DFT results

According to PBE, the GeSi(100) surface in Pmma (H-terminated 5.9 Å slab) has an E_vac − E_CBM of 3.19 eV.

According to PBEsol0, the Al4As4GaP(11-20) surface in R3m (4.0 Å thin film) has a theoretical band-gap energy of 3.25 eV.

At the mBJ level, Ge substituting for Al (site 1 of 3) in Al3B5N8 in Cm (1 in 6) shows a total spin magnetic moment of the cell of 1 μ_B and a max. atomic spin moment ms of 0.213 μ_B.

At the r2SCAN level, W2B in I4/mcm shows a mean density of states in a window of roughly ±0.2 eV centred on EF of 0.530 states/eV per atom.

According to PBE+D3(BJ), a nanosheet of SSeTa in R3m (1L nanosheet) has a mean density of states in a window of roughly ±0.2 eV centred on EF of 0.795 states/eV per atom.

At the PBE level, a neutral Cd-on-Te antisite in Cd2SeTe in P3m1 (under +1.5% of biaxial strain in the (0001) plane, 36-atom cell) shows an average nearest-neighbor outward relaxation at the defect site of 0.086 angstrom and a displacement d_max of the most displaced host atom of 0.153 angstrom.

According to PBE+D3(BJ), Ge at the As position in CuPt-ordered AsGa2Sb (on 1 of 7 sublattice sites) (remark: doubtful: it includes the strain energy of another functional's geometry) has a substitution energy of 0.73 eV.

At the PBE level, the MgN2Si(11-20) surface in R-3m (4.2 Å thin film) shows an E_vac − E_CBM of 3.63 eV.

At the PET-OMAD-S+D3(BJ) (machine-learned potential) level, the Al2InSb3(11-20) surface in P3m1 (6.6 Å thin film) shows an E_surf of 0.77 J/m2.

At the PBE level, Sb at the Se position in AgSeTl in Pnma (on 1 of 8 sublattice sites) (remark: doubtful) shows a total spin magnetic moment of the cell of 0.283 μ_B and a max. atomic spin moment ms of 0.046 μ_B.

At the PBEsol level, BrCl3Cu4 in P3m1 shows a theoretical largest Eg near the Fermi energy of 0.500 eV and a theoretical E_LUMO − E_HOMO of 0.500 eV.

At the PBEsol level, the (110) surface of NiCuAl2 in P4/mmm (10.2 Å film) shows an average nearest-neighbor distance ⟨dNN⟩ of 2.465 angstrom, a film thickness measured between the outermost atomic centers of 8.342 angstrom and a minimum atomic pair distance r_min of 2.383 angstrom.

At the PBEsol level, a nanosheet of PdS3Se2Ta2Te (remark: doubtful: it includes the strain energy of another functional's geometry) shows an enthalpy of mixing from the two-dimensional end members PdTa2S3Se3 and PdTa2S3Te3 of the same structure type of 6.587 meV per atom.

Measurements on O2Zr (phase not stated) find an electron affinity of 2.07 eV. According to PBEsol, the rutile-type O2Zr(001) surface in P42/mnm (8.1 Å thin film) has an E_vac − E_CBM of 2.15 eV.

At the HSE06@PBE level, a (110)-oriented film of Na2Se (thickness t ≈ 10 Å) shows an E_vac − E_CBM of 2.41 eV.

At the LDA level, the (11-20) surface of InNbSi2 in R3m (5.2 Å film) (remark: doubtful: it includes the strain energy of another functional's geometry) shows an E_surf of 1.17 J/m2.